Calculated properties

Q: What does HSE06 (relaxed in HSE06) + transition-state theory with r²SCAN prefactors give for amorphous indium gallium zinc oxide (In:Ga:Zn = 2:3:1 in atomic ratio) with interstitial hydrogen (174-atom supercell, sample 5) (remark: a learned potential made the glass; the activation energy is too high, to judge by measurements)?
A: The log10 of the defect's diffusivity in cm²/s (charge +1, at 100 °C) is -22.4, the log10 of the defect's diffusivity in cm²/s (charge +1, at 200 °C) is -17.9, the log10 of the defect's diffusivity in cm²/s (charge +1, at 300 °C) is -14.9 and the log10 of the defect's diffusivity in cm²/s (charge +1, at 400 °C) is -12.9.

Task: estimate the TASK on r²SCAN geometries result for the P-4m2 phase of Si3Ge with gallium substituted for 2.08% of its germanium atoms (2.5×10²⁰ dopants per cm³) (long-range-ordered alloy, regularly spaced neutral dopants, constrained to the pristine r2SCAN cell, no SO coupling) (remark: the same calculation in HSE06 missed its lab check).
Answer: theoretical change in the band gap on doping (between the host-like band edges) -0.037 eV

Q: What does ωB97X-D3(BJ) give for gaseous GeMeI⁺ (doublet, cation of: iodo(methyl)germanium)?
A: The Ge-C distance is 1.954 Å, the Ge-I distance is 2.396 Å and the C-Ge-I angle is 118 degrees.

Q: What does r²SCAN+rVV10//rev-vdW-DF2 give for the dissociation of adsorbed SiIOCH3 into adsorbed CH3O and SiI on the Si-terminated TaSi2(10-12) surface (remark: not checked against measurements; a pose with a barely broken bond is lower)?
A: The reaction energy (each species adsorbed separately) is -0.64 eV.